[DFT (r2SCAN)] eta-Ti4Cu2O, (311) surface plane: surface energy = 2.20 J/m²